DFT results

At the HSE06 hybrid DFT level, As on Ga's site next to Ga on As's site in zinc-blende GaAs (space group F-43m) (charge -1, spin 1/2, about C3v symmetry, nucleus: As with 1 Ga at 2.49 Å and 3 As at 2.52 to 2.53 Å, part of the defect, 2.52 Å from the atom with the most spin) (remark: this charge is never the stable one; the isotropic part lacks core polarization; in a test radical the isotropic part was over 25% off the all-electron value) shows a principal ⁷⁵As hyperfine value (smallest in size) of 2009 MHz, a principal ⁷⁵As hyperfine value (middle in size) of 2009 MHz and a principal ⁷⁵As hyperfine value (largest in size) of 2162 MHz.